[ωB97X-D3(BJ)] gaseous SiHMe2Cl, name: chlorodimethylsilane: net atomic charge of silicon in the Hirshfeld scheme = 0.36 e, Hirshfeld charge on the terminal H atom bonded to the central Si = -0.07 e, q_Hirshfeld per Me ligand = -0.07 e, net atomic charge of chlorine in the Hirshfeld scheme = -0.15 e
[ωB97X-D3(BJ)] gaseous SiF3(OCH2CF3)⁻, doublet, anion of: trifluoro(2,2,2-trifluoroethoxy)silane (remark: the ion is at best metastable): net atomic charge of silicon in the Hirshfeld scheme = 0.24 e, minimum q_Hirshfeld among terminal F ligands of the central Si atom = -0.30 e, Hirshfeld charge of the most positive terminal F attached to the central Si = -0.28 e, Hirshfeld charge on the 2,2,2-trifluoroethoxo ligand = -0.36 e, Hirshfeld spin on Si = 0.71, lowest net Hirshfeld spin on a single-atom fluorine ligand of the silicon center = 0.03